First-principles data

rhombohedral KIrS2 (R3m), +3% uniaxial strain along [0001]
functional: GGA-PBEsol
remark: without LO-TO splitting
highest-frequency Γ mode without LO–TO splitting: 343 1/cm

ScBiO4 (C2/c)
functional: SevenNet-l3i5 (machine-learned potential)
remark: without LO-TO splitting
highest-frequency Γ mode without LO–TO splitting: 614 1/cm

monoclinic Zn4SSe3 (Cm), -0.5% biaxial strain in the (001) plane
functional: GGA-PBEsol
remark: without LO-TO splitting
highest-frequency Γ mode without LO–TO splitting: 305 1/cm

cubic YAlF6 (Fm-3m), on the lattice of YGaF6
functional: r²SCAN
remark: without LO-TO splitting
highest-frequency Γ mode without LO–TO splitting: 600 1/cm

rhombohedral Bi2Se3, +2.4% uniaxial strain along [11-20], other dimensions held
functional: HSE06+D3(BJ)
remark: without LO-TO splitting
highest-frequency Γ mode without LO–TO splitting: 186 1/cm
measured: unstrained Bi2Se3 (R-3m): highest zone-centre phonon = 180 cm⁻¹ (bulk A1g(2) mode, cooled in He-flow cryostat, Raman scattering)

Sn2Si3C4Ge (P3m1), +0.5% uniaxial strain along [11-20]
functional: r²SCAN
remark: without LO-TO splitting
highest-frequency Γ mode without LO–TO splitting: 818 1/cm

orthorhombic MgCd4S2Se3 (Imm2), +3% biaxial strain in the (001) plane
functional: r²SCAN
remark: without LO-TO splitting
highest-frequency Γ mode without LO–TO splitting: 319 1/cm

monoclinic Co8SnGe (C2/m)
functional: GGA-PBEsol
remark: without LO-TO splitting
highest-frequency Γ mode without LO–TO splitting: 332 1/cm

monoclinic Cs5H3F2 (C2/m), +1.2% biaxial strain in the (001) plane
functional: r²SCAN
remark: without LO-TO splitting
highest-frequency Γ mode without LO–TO splitting: 649 1/cm

trigonal Cs2NaRhCl6 (P-3m1)
functional: PET-OMAD-S (machine-learned potential)
remark: without LO-TO splitting
highest-frequency Γ mode without LO–TO splitting: 312 1/cm

monoclinic Sn2TiS6 (C2/m)
functional: r2SCAN+rVV10
remark: without LO-TO splitting
highest-frequency Γ mode without LO–TO splitting: 355 1/cm

cubic RuAu3 (Pm-3m)
functional: HSE06
remark: without LO-TO splitting
highest-frequency Γ mode without LO–TO splitting: 168 1/cm

tetragonal BeAg2SnTe4 (I-42m), +2.25% shear strain between [100] and [001]
functional: r²SCAN
remark: without LO-TO splitting
highest-frequency Γ mode without LO–TO splitting: 442 1/cm

AgNi2AlO4 (I-42m), on the lattice of AgZn2AlO4
functional: GGA-PBEsol
remark: without LO-TO splitting
highest-frequency Γ mode without LO–TO splitting: 669 1/cm

rhombohedral MgCdZnTe3 (R3m)
functional: HSE06
remark: without LO-TO splitting
highest-frequency Γ mode without LO–TO splitting: 263 1/cm

rhombohedral Ag2SnGeBr6 (R3)
functional: r²SCAN
remark: without LO-TO splitting
highest-frequency Γ mode without LO–TO splitting: 205 1/cm

Cd2Mg2S3Se (Pmm2), at 3 GPa
functional: GGA-PBEsol
remark: without LO-TO splitting
highest-frequency Γ mode without LO–TO splitting: 381 1/cm

cubic MgPt6Ag (Fm-3m)
functional: PET-OMAD-S (machine-learned potential)
remark: without LO-TO splitting
highest-frequency Γ mode without LO–TO splitting: 275 1/cm

rhombohedral Mo2SSeTe2 (R3m), +2.4% biaxial strain in the (0001) plane, other dimensions held
functional: rVV10
remark: without LO-TO splitting
highest-frequency Γ mode without LO–TO splitting: 370 1/cm

tetragonal W2P (I4/mcm), on the lattice of W2B
functional: HSE06
remark: without LO-TO splitting
highest-frequency Γ mode without LO–TO splitting: 519 1/cm

CSi11 (Pmm2)
functional: GGA-PBEsol
remark: without LO-TO splitting
highest-frequency Γ mode without LO–TO splitting: 709 1/cm

Ir2RhZn (I-4m2)
functional: SevenNet-0 (machine-learned potential)
remark: without LO-TO splitting
highest-frequency Γ mode without LO–TO splitting: 193 1/cm

tetragonal BeAg2TiS4 (I-42m), -3% uniaxial strain along [100]
functional: r²SCAN
remark: without LO-TO splitting
highest-frequency Γ mode without LO–TO splitting: 482 1/cm

monoclinic Zn6S5Te (Cm), +1% uniaxial strain along [010]
functional: r²SCAN
remark: without LO-TO splitting
highest-frequency Γ mode without LO–TO splitting: 336 1/cm